Calculated properties

Formula, Space group, Method, Remark, Result
La6SnGe, P4/mmm, r2SCAN meta-GGA, -, magnetisation μ0M 0.022 T; degree of spin polarisation at the Fermi energy -3 %
Cu₂MgSnTe₄, I4̄, r²SCAN+rVV10, -, shear modulus of elasticity 19.8 GPa; elastic modulus (E) 52.4 GPa; Poisson coefficient 0.32; mass per unit volume 5.50 g/cm³; bulk modulus −V(∂P/∂V) 49.8 GPa; universal elastic anisotropy (AU) 0.82
Sr₄Sn₄O₁₁, P1, r2SCAN meta-GGA, -, 5s orbital population per Sn atom (occupied states) 0.8; occupied Sn 5s band center relative to the valence band maximum -7.29 eV; 5p orbital population per Sn atom (occupied states) 1.1; occupied Sn 5p band center relative to the valence band maximum -5.05 eV; 2p orbital population per O atom (occupied states) 5.2; occupied O 2p band center relative to the valence band maximum -3.66 eV
Ba₃Ca₂Au₄Zn₂, P3̄m1, r2SCAN meta-GGA, -, average atomic basin volume of barium from Bader analysis 28.8 Å³; average atomic basin volume of calcium from Bader analysis 17.6 Å³; average atomic basin volume of gold from Bader analysis 41.7 Å³; average atomic basin volume of zinc from Bader analysis 22.6 Å³
La8As4PS3, R-3m, r²SCAN+rVV10, -, shortest La–P bond length 3.00 Å; shortest La–As bond length 3.02 Å; shortest La–S bond length 3.02 Å
LaNiPdSbAs, P4/nmm, r2SCAN meta-GGA, -, Drude plasma frequency 3.57 eV; rms Fermi velocity ⟨v_F²⟩^(1/2) 5.01 ×10⁵ m/s; ρ0 × λ 20.5 ×10⁻¹⁶ Ω m²; lowest Drude plasma frequency 3.29 eV; largest principal plasma frequency 3.70 eV; product of bulk resistivity and mean free path (ρ0λ) along the optimal axis 18.2 ×10⁻¹⁶ Ω m²
NiPdAg, P4/nmm, r2SCAN meta-GGA, -, average atomic basin volume of nickel from Bader analysis 10.8 Å³; average atomic basin volume of palladium from Bader analysis 15.8 Å³; average atomic basin volume of silver from Bader analysis 16.1 Å³
Ba₂Pd₃Ga₂, C2/m, r2SCAN meta-GGA, -, reflectance trough wavelength 480 nm; minimum reflectance of the dip 41 %
NaBaVF6, P312, r²SCAN+U, -, V local moment 1.55 μ_B
MoMnIr₆, P4/mmm, r2SCAN meta-GGA, -, ε1 at 633 nm -3.2; imaginary part of the relative permittivity at 633 nm 52
Y₃ZnC, Pm3̄m, r2SCAN meta-GGA, -, magnetisation μ0M 0.10 T; degree of spin polarisation at the Fermi energy -77 %
Mg₄Pt₅Al, P4/mmm, r2SCAN meta-GGA, "metallic, and in good metals electrons carry most of the heat", K/G 2.28; longitudinal wave velocity 4.40 km s⁻¹; transverse speed of sound 2.31 km s⁻¹; average sound velocity 2.59 km s⁻¹; Debye temperature 310 K; minimum lattice thermal conductivity κ_min 0.82 W/(m K)